First-principles data

DFT-r2SCAN predicts that yttrium platinum gallium silicide (YPt2GaSi) in P4/nmm has a Pt–Si nearest-neighbor distance of 2.32 Å, a Pt–Ga nearest-neighbor distance of 2.55 Å and an Y–Pt nearest-neighbor distance of 3.13 Å.